Simulation summary

Task: estimate the PET-OMAD-S (machine-learned potential) result for hcp gold (initial structure: hcp).
Answer: E − E_fcc 5.08 meV atom⁻¹